Simulation summary

Ga7InSe6Te2 (P3m1, no. 156), neutral hydrogen in an interstitial position (H_{i}), pure-element reservoirs, 48-atom supercell / r²SCAN+D3(BJ) / E_form: 1.87 eV
Al2C2NTi5 (R-3m, no. 166), neutral oxygen in an interstitial position (O_{i}), pure-element reservoirs, 40-atom supercell / r²SCAN+D3(BJ)-ATM / E_form: -3.95 eV
Pt3Ti5 (Cmmm, no. 65), neutral titanium vacancy (V_{Ti}) (site 1 of 3), 32-atom simulation cell, Pt-rich chemical potentials / PET-OMat-S (machine-learned potential) / E_form: 0.88 eV
I4SeTl2 (I4/mmm, no. 139), neutral iodine vacancy (V_{I}), pure-element reservoirs, 28-atom supercell / SevenNet-0 (machine-learned potential) / E_form: 0.63 eV
AlGa2P3 (Cm, no. 8), neutral phosphorus vacancy (V_{P}) (site 4 of 6), pure-element reservoirs, 36-atom supercell / DFT-PBEsol (remark: doubtful) / E_form: 3.73 eV
C2SiV4 (Cmcm, no. 63), neutral silicon vacancy (Vac_{Si}), pure-element reservoirs, 42-atom supercell / DFT-HSE06 (remark: doubtful: it includes the strain energy of another functional's geometry) / E_form: 2.33 eV
Nb2VW (P4/mmm, no. 123), neutral antisite vanadium on the niobium sublattice, pure-element reservoirs, 32-atom supercell / BEEF-vdW (remark: not the ground state; doubtful: it includes the strain energy of another functional's geometry) / E_form: 0.09 eV
Ga2InP3 (P2, no. 3), neutral gallium vacancy (V_{Ga}) (site 2 of 3), pure-element reservoirs, 24-atom supercell / DFT-PBEsol / E_form: 4.08 eV
NbS8Ta2W (Pmm2, no. 25), neutral tantalum vacancy (V_{Ta}) (site 2 of 2), pure-element reservoirs, 24-atom supercell / HSE06+D3(BJ) (remark: doubtful: it includes the strain energy of another functional's geometry) / E_form: 6.66 eV
Cr4GeSe8 (F-43m, no. 216), neutral antisite selenium on the chromium sublattice (Se_{Cr}), pure-element reservoirs, 26-atom supercell / DFT-PBEsol / E_form: 1.88 eV
B2BeC2 (Pmmn, no. 59), neutral antisite beryllium on the boron sublattice (Be_{B}) (site 3 of 3), pure-element reservoirs, 40-atom supercell / PET-MAD-S 1.6 (machine-learned potential) / E_form: 2.62 eV
AgMg5Zn2 (Fmmm, no. 69), neutral silver vacancy (V_{Ag}), pure-element reservoirs, 32-atom supercell / DFT (LDA) (remark: doubtful: it includes the strain energy of another functional's geometry) / E_form: 1.28 eV
AlB2-type NbB2 (P6/mmm), neutral H interstitial, 24-atom cell, Nb-rich / DFT-r2SCAN / E_form: 2.39 eV
La3ZnO (Imma), neutral C interstitial, 30-atom cell, from the pure elements / DFT (LDA) (remark: doubtful: it includes the strain energy of another functional's geometry) / E_form: 0.55 eV
Hf2S10VZr2 (C2/m, no. 12), neutral sulfur interstitial (S_{i}), pure-element reservoirs, 30-atom supercell / r²SCAN+D3(BJ) / E_form: 1.18 eV
In4S3Se3 (Cm, no. 8), neutral indium vacancy (V_{In}) (site 4 of 4), pure-element reservoirs, 30-atom supercell / DFT (LDA) (remark: doubtful: it includes the strain energy of another functional's geometry) / E_form: 3.58 eV
AlAs2Ga (Cm, no. 8), neutral antisite arsenic on the gallium sublattice (As_{Ga}), pure-element reservoirs, 40-atom supercell / DFT (LDA) (remark: doubtful: it includes the strain energy of another functional's geometry) / E_form: 0.34 eV
Al3Ir2RhZr3 (P31m, no. 157), neutral carbon in an interstitial position (C_{i}), pure-element reservoirs, 27-atom supercell / DFT-PBEsol / E_form: 0.96 eV
antiperovskite Co3NPd, neutral palladium vacancy (V_{Pd}), pure-element reservoirs, 40-atom supercell / DFT-r2SCAN / E_form: 1.26 eV
Pb3S2Te3Zn2 (Cm, no. 8), neutral tellurium vacancy (V_{Te}) (site 2 of 3), pure-element reservoirs, 30-atom supercell / r²SCAN+SOC (remark: doubtful: it includes the strain energy of another functional's geometry) / E_form: 1.48 eV
SSe2Zn3 (P3m1, no. 156), neutral sulfur vacancy (V_{S}) (site 1 of 2), pure-element reservoirs, 36-atom supercell / SevenNet-0 (machine-learned potential) / E_form: 3.80 eV
La3P2S (P-3m1, no. 164), neutral antisite phosphorus on the sulfur sublattice (P_{S}), pure-element reservoirs, 54-atom supercell / DFT-r2SCAN / E_form: 1.35 eV
As5In8P3 (R3m, no. 160), neutral arsenic vacancy (V_{As}) (site 5 of 5), pure-element reservoirs, 48-atom supercell / DFT-PBEsol (remark: doubtful) / E_form: 2.19 eV
HfTaNb (P3m1), neutral Nb-on-Ta antisite, 27-atom cell, from the pure elements / DFT-HSE06 (remark: doubtful: it includes the strain energy of another functional's geometry) / E_form: -0.06 eV
La2Rh3Al (R-3m), neutral Rh-on-La antisite, 24-atom cell, from the pure elements / PET-OMAD-S (machine-learned potential) / E_form: 2.64 eV
gallium(III) selenide (Ga2Se3) (C2/m, no. 12), neutral selenium vacancy (V_{Se}) (site 1 of 3), 30-atom simulation cell, Ga-rich chemical potentials / DFT (LDA) (remark: doubtful: it includes the strain energy of another functional's geometry) / E_form: 1.48 eV
S5SeTeZn7 (R3m, no. 160), neutral antisite selenium on the sulfur sublattice (Se_{S}) (site 1 of 5), pure-element reservoirs, 42-atom supercell / r²SCAN+D3(BJ)-ATM (remark: doubtful: it includes the strain energy of another functional's geometry) / E_form: 0.32 eV
Al2CuPt2Ru (P-4m2, no. 115), neutral ruthenium vacancy (V_{Ru}), pure-element reservoirs, 24-atom supercell / MACE-MPA-0 (machine-learned potential) (remark: doubtful: it relaxed to a cell whose proportions differ from the given one's by over 8%) / E_form: -0.32 eV
AlBMn (C2/m, no. 12), neutral aluminum vacancy (V_{Al}), pure-element reservoirs, 36-atom supercell / DFT-PBEsol / E_form: 2.18 eV
Pd2Pt5Sc (I4/mmm, no. 139), neutral scandium vacancy (V_{Sc}), pure-element reservoirs, 32-atom supercell / vdW-DF-C09 (remark: doubtful: it includes the strain energy of another functional's geometry) / E_form: 5.90 eV
CrNb2 (I4/mmm, no. 139), neutral antisite niobium on the chromium sublattice (Nb_{Cr}), 27-atom simulation cell, Cr-rich chemical potentials / SOGGA (remark: doubtful: it includes the strain energy of another functional's geometry) / E_form: -0.18 eV
Mo3S4Se6W2 (Cm, no. 8), neutral antisite sulfur on the selenium sublattice (S_{Se}) (site 6 of 6), pure-element reservoirs, 30-atom supercell / r²SCAN+rVV10 (remark: doubtful: it includes the strain energy of another functional's geometry) / E_form: -0.51 eV